Simulation summary

| Formula | Space group | experiment | Method | Shear modulus G [GPa] | Tensile modulus [GPa] |
|---|---|---|---|---|---|
| hexagonal ScFe3Si2 | P6/mmm, no. 191 | - | r2SCAN | 105 | 256 |
| Nd2Cu2O5 | P42/m | - | r²SCAN+U | 59 | 157 |
| monoclinic As2Se3 | C2/m, no. 12 | As2Se3 (amorphous): shear modulus 7.1 GPa (ultrasonic sound velocity), Young's modulus 18.5 GPa | r²SCAN+D4 | 15 | 36 |
| cubic Ga4BiAs3 | P-43m, no. 215 | - | r²SCAN+rVV10 | 39 | 98 |
| rhombohedral La3PtBi2Sb | R3m, no. 160 | - | r²SCAN+D4 | 31 | 80 |
| Mg4Ti3VN8 | R-3m | - | r2SCAN | 156 | 377 |
| orthorhombic La3Co4Ni11 | Cmmm, no. 65 | - | r2SCAN | 51 | 135 |
| tetragonal Cu4FeS4 | I-42m, no. 121 | - | r2SCAN | 35 | 92 |
| Th2Fe2In | Cmmm | - | r2SCAN | 30 | 80 |
| Cu3CdMnAsO6 | C2 | - | r²SCAN+U | 40 | 110 |
| ZrMn2Pd3 | P-3m1 | - | r2SCAN | 67 | 174 |
| rhombohedral AcTlPo2 | R-3m, no. 166 | - | r²SCAN+rVV10 | 16 | 40 |
| cubic V6MnSn | Pm-3, no. 200 | - | r2SCAN | 90 | 227 |
| orthorhombic ScNb3Mn4Be4 | Pmm2, no. 25 | - | r2SCAN | 79 | 192 |
| orthorhombic Y2Rh3AuHg2 | Pmmm, no. 47 | - | r²SCAN+rVV10 | 50 | 133 |
| FeCo3Ni3B3 | P63mc | - | r2SCAN | 102 | 268 |
| orthorhombic RbCuS | Cmcm, no. 63 | - | r²SCAN+rVV10 | 9 | 24 |
| tetragonal Ba4Mn2TaSbO11F | I4mm, no. 107 | - | r2SCAN | 80 | 203 |
| hexagonal SrAuAs | P63/mmc, no. 194 | - | r2SCAN | 36 | 91 |
| cubic BaTcO3 | Pm-3m, no. 221 | - | PBEsol | 96 | 247 |
| triclinic MnCr2VTe4 | P-1, no. 2 | - | r2SCAN | 28 | 71 |
| orthorhombic Li2RhGeO6 | Pnn2, no. 34 | - | r2SCAN | 69 | 174 |
| Mn2B | P6222 | - | r2SCAN | 183 | 429 |